Simulation summary

When a two-dimensional structure of epsilon-GaTe [No. 187] (N = 2 layers) is calculated with PET-OMat-S+D3(BJ) (machine-learned potential), the cleavage energy is 0.31 J/m^2.
When a two-dimensional structure of Sb2SeTe2 [No. 160] (1L) is calculated with DFT-LDA, the cleavage energy is 0.35 J/m^2.
When a two-dimensional structure of SnTaSe4 [No. 10] (N = 2 layers) is calculated with PBE+D3(BJ), the cleavage energy is 0.46 J/m^2.
When a two-dimensional structure of GaIn2Se3 [No. 1] (N = 2 layers) is calculated with DFT-LDA, the cleavage energy is 0.23 J/m^2.
We ran PBE+D3(BJ) on a two-dimensional structure of PdTa2S6 [No. 12] (N = 2 layers) and found that its cleavage energy is 0.55 J/m^2.
We ran PET-OMat-S+D3(BJ) (machine-learned potential) on a two-dimensional structure of AlOF [No. 59] (N = 3 layers) and found that its cleavage energy is 0.38 J/m^2.
When a two-dimensional structure of BiSbSe2Te [No. 10] (1L) is calculated with DFT-LDA, the cleavage energy is 0.31 J/m^2.
When a sheet of BiSbTe3 [R3m] (3 layers) is calculated with PBE+D3(BJ), the cleavage energy is 0.47 J/m^2.
When a sheet of AgNO2 [Imm2] (3 layers) is calculated with r2SCAN+D3(BJ), the cleavage energy is 0.63 J/m^2.
When a two-dimensional structure of GeSSe [No. 156] (N = 3 layers) is calculated with CHGNet 0.3.0+D3(BJ) (machine-learned potential), the cleavage energy is 0.42 J/m^2.
We ran PBE+D3(BJ) on a two-dimensional structure of NbSSe [No. 186] (1L) and found that its cleavage energy is 0.54 J/m^2.
We ran PBE+D3(BJ) on a two-dimensional structure of WSSe [No. 164] (N = 2 layers) and found that its cleavage energy is 0.62 J/m^2.
We ran rev-vdW-DF2 on a sheet of BN [P-6m2] (3 layers) and found that its cleavage energy is 0.40 J/m^2.
When a two-dimensional structure of BiSb5Te9 [No. 8] (1L) is calculated with PET-OMAD-S+D3(BJ) (machine-learned potential), the cleavage energy is 0.78 J/m^2.
When a sheet of MnS2 [P-1] (1 layer) is calculated with PBE+D3(BJ), the cleavage energy is 0.44 J/m^2.
When a two-dimensional structure of InSbSe3 [No. 160] (1L) is calculated with MACE-MPA-0+D3(BJ) (machine-learned potential), the cleavage energy is 0.37 J/m^2.